First-principles data

crystal & case & method & remark & result \\
\hline
SiO$_{2}$/4H-SiC(11$\bar{2}$0) system with nitrogen incorporation & Si atom (bonded to 1 H at 1.49 Å and 4 O at 1.67 to 1.75 Å; bonded to the added H; 3.5 Å into the amorphous SiO2 from the interface) at interstitial H (charge -1; 3.5 Å into the amorphous SiO2 from the interface) in a stack & PBEsol ΔSCF on HSE06 geometries & atoms' shifts narrowly missed their lab check; one small model of the interface; the frozen core made Si's shifts 12% too large in test molecules & Si 2p core-level shift relative to the same atom in the defect-free structure -2.18 eV; initial-state contribution to the Si 2p core-level shift relative to the same atom without the defect -1.94 eV; screening part of the defect-induced Si 2p core-level shift (same atom, with vs. without the defect) -0.24 eV \\
SiO$_{2}$-on-Si(001) system compressed by 1.5% along both in-plane axes & Si atom (bonded to 3 O at 1.62 to 1.64 Å and 1 Si at 2.39 Å; 1.5 Å from the defect's centre; 1.3 Å into the amorphous SiO2 from the interface) at an O vacancy (charge 0; 2.7 Å into the amorphous SiO2 from the interface) in a stack & r²SCAN ΔSCF on HSE06 geometries & atoms' shifts narrowly missed their lab check; one small model of the interface; the frozen core made Si's shifts 12% too large in test molecules & Si 2p core-level shift relative to the same atom in the defect-free structure -0.67 eV \\